r2SCAN ΔSCF on r2SCAN+rVV10 geometries run on (101) facet of SiO2 in the α-cristobalite phase capped with 4.9 F per nm², Cl atom (bonded to Al; one of 3 alike) of intact adsorbed AlCl3, 0.61 nm⁻² coverage (remark: its lab check passed, but had no case like this) finished: Cl 2p3/2 core ionization energy (relative to the vacuum level of the surface with no adsorbate, calibrated using one experimental peak) = 205.14 eV
PBEsol ΔSCF on r2SCAN+rVV10 geometries run on clean Ru(0001), Cl atom (bonded to 3 Ru of the surface) of the adsorbed product of the step HfCl4 → HfCl3* + Cl*, 0.99 nm⁻² coverage (remark: its lab check passed, but had no case like this; the product may have lower forms) finished: Cl 2p3/2 binding energy (referenced to the Fermi level, calibrated to one measured line) = 198.98 eV
RPBE ΔSCF on r2SCAN+rVV10 geometries run on Ir(111)-(2×2) with 0.25 ML of O in fcc sites, Cl atom (bonded to Ir of the surface) of reacted Cl2 (split into 2 × Cl (on Ir)), 0.98 nm⁻² coverage (remark: other products may be lower) finished: Cl 2p3/2 binding energy (referenced to the Fermi level, calibrated to one measured line) = 196.97 eV
RPBE ΔSCF on r2SCAN+rVV10 geometries run on clean Si-Co-Si trilayer-terminated CoSi2(111), Cl atom (bonded to Si and Co of the surface) of reacted WCl5 (split into Cl2W (on Co and Si), 2 × Cl (on Si) and Cl (on Co and Si)), 0.91 nm⁻² coverage (remark: its lab check passed, but had no case like this; other products may be lower) finished: Cl 2p3/2 binding energy (referenced to the Fermi level, calibrated to one measured line) = 198.65 eV
RPBE ΔSCF on r2SCAN+rVV10 geometries run on clean Mo(110), Cl atom (bonded to 3 Mo of the surface) of the adsorbed product of the step MoOCl4 → MoOCl3* + Cl*, 0.89 nm⁻² coverage (remark: its lab check passed, but had no case like this; the product may have lower forms) finished: Cl 2p3/2 binding energy (referenced to the Fermi level, calibrated to one measured line) = 199.41 eV
PBEsol ΔSCF on r2SCAN+rVV10 geometries run on clean m-HfO2(-111), Cl atom (in Cl3Si; bonded to Si, and to Hf of the surface; one of 2 alike) of reacted SiCl4 (split into Cl3Si (on Hf and O) and Cl (on Hf)), 0.76 nm⁻² coverage (remark: its lab check passed, but had no case like this; other products may be lower) finished: Cl 2p3/2 core ionization energy (relative to the vacuum level of the surface with no adsorbate, calibrated using one experimental peak) = 205.72 eV
r2SCAN ΔSCF on r2SCAN+rVV10 geometries run on amorphous Al2O3 with 7.2 OH per nm², Cl atom (in Cl2P; bonded to P; one of 2 alike) of reacted PCl3 (split into Cl2P (on O) and HCl (with H from the slab, with no bond to the surface)), coverage 0.90 per nm² (remark: its lab check passed, but had no case like this; one small patch, and a learned potential made the glass; the surface is metastable, as it has a lower form; other products may be lower) finished: Cl 2p3/2 core ionization energy (relative to the vacuum level of the surface with no adsorbate, calibrated using one experimental peak) = 204.39 eV
PBEsol ΔSCF on r2SCAN+rVV10 geometries run on bare Si(100), with buckled dimers (p(2×2)), Cl atom (bonded to Si of the surface) of reacted SiCl4 (split into Cl3Si (on Si) and Cl (on Si)), coverage 0.85 per nm² (remark: its lab check passed, but had no case like this; other products may be lower) finished: Cl 2p3/2 core ionization energy (relative to the vacuum level of the surface with no adsorbate, calibrated using one experimental peak) = 203.93 eV
RPBE ΔSCF on r2SCAN+rVV10 geometries run on bare W(110), Cl atom (in Cl2Mo; bonded to Mo, and to W of the surface; one of 2 alike) of reacted MoCl5 (split into Cl2Mo (on W) and 3 × Cl (on W)), coverage 0.88 per nm² (remark: its lab check passed, but had no case like this; other products may be lower) finished: Cl 2p3/2 binding energy (referenced to the Fermi level, calibrated to one measured line) = 198.97 eV
PBEsol ΔSCF on r2SCAN+rVV10 geometries run on β-Si3N4(0001) with 6.0 NH2 and 6.0 NH per nm², Cl atom (in AlCl2H5HfN3; bonded to Al) of the adsorbed product of the step Hf-N-H* + AlCl3 → Hf-N-AlCl2* + HCl (earlier: HfCl4 binds at N-H and loses Cl as HCl, then NH3 replaces the grafted group's Cl with NH2, releasing HCl (three times)), coverage 0.67 per nm² (remark: its lab check passed, but had no case like this; the product may have lower forms) finished: Cl 2p3/2 core ionization energy (relative to the vacuum level of the surface with no adsorbate, calibrated using one experimental peak) = 202.60 eV
RPBE ΔSCF on r2SCAN+rVV10 geometries run on clean (010) face of orthorhombic NiSi (Pnma, shortest axis b), Cl atom (bonded to Si of the surface) of reacted SiHCl3 (split into Cl2HSi (on Ni and Si) and Cl (on Si)), 0.89 nm⁻² coverage (remark: its lab check passed, but had no case like this; the thin slab distorts; the surface is metastable, as it has a lower form; other products may be lower) finished: Cl 2p3/2 binding energy (referenced to the Fermi level, calibrated to one measured line) = 198.72 eV
r2SCAN ΔSCF on r2SCAN+rVV10 geometries run on bare Cu(111), Cl atom (bonded to Hf) of intact adsorbed HfCl4, coverage 1.14 per nm² (remark: its lab check passed, but had no case like this) finished: Cl 2p3/2 binding energy (referenced to the Fermi level, calibrated to one measured line) = 198.46 eV
r2SCAN ΔSCF on r2SCAN+rVV10 geometries run on clean amorphous InGaZnO4 surface, Cl atom (bonded to Cl, and to Zn of the surface) of intact adsorbed Cl2, 0.86 nm⁻² coverage (remark: its lab check passed, but had no case like this; one small patch, and a learned potential made the glass; partly dissociated, with a bond stretched by over 18%; at best metastable, as a reacted form is lower) finished: Cl 2p3/2 core ionization energy (relative to the vacuum level of the surface with no adsorbate, calibrated using one experimental peak) = 204.59 eV
PBEsol ΔSCF on r2SCAN+rVV10 geometries run on clean RuAl(110) slab, Cl atom (in BCl2; bonded to B, and to Ru of the surface; one of 2 alike) of reacted BCl3 (split into BCl2 (on Ru) and Cl (on Al and Ru)), 1.00 nm⁻² coverage (remark: its lab check passed, but had no case like this; other products may be lower) finished: Cl 2p3/2 binding energy (referenced to the Fermi level, calibrated to one measured line) = 199.27 eV
r2SCAN ΔSCF on r2SCAN+rVV10 geometries run on clean NiAl(110) slab, Cl atom (bonded to Hf, and to Al of the surface; one of 4 alike) of intact adsorbed HfCl4, 1.08 nm⁻² coverage (remark: its lab check passed, but had no case like this) finished: Cl 2p3/2 binding energy (referenced to the Fermi level, calibrated to one measured line) = 198.78 eV
RPBE ΔSCF on r2SCAN+rVV10 geometries run on clean Rh(111), Cl atom (bonded to S; one of 2 alike) of intact adsorbed SOCl2, 1.01 nm⁻² coverage (remark: at best metastable, as a reacted form is lower) finished: Cl 2p3/2 binding energy (referenced to the Fermi level, calibrated to one measured line) = 197.57 eV
PBEsol ΔSCF on r2SCAN+rVV10 geometries run on clean GaN(10-10) slab, Cl atom (in BCl2; bonded to B; one of 2 alike) of reacted BCl3 (split into BCl2 (on N) and Cl (on Ga)), 1.01 nm⁻² coverage (remark: its lab check passed, but had no case like this; other products may be lower) finished: Cl 2p3/2 core ionization energy (relative to the vacuum level of the surface with no adsorbate, calibrated using one experimental peak) = 205.63 eV
PBEsol ΔSCF on r2SCAN+rVV10 geometries run on hydroxylated m-ZrO2(-111) slab with 4.5 bridge-bonded OH per nm² of surface, Cl atom (in Cl2HHfO; bonded to Hf) of the adsorbed product of the step O-HfCl3* + H2O → O-HfCl2(OH)* + HCl (earlier: HfCl4 binds at O-H and loses Cl as HCl), 0.75 nm⁻² coverage (remark: its lab check passed, but had no case like this; the product may have lower forms) finished: Cl 2p3/2 core ionization energy (relative to the vacuum level of the surface with no adsorbate, calibrated using one experimental peak) = 203.15 eV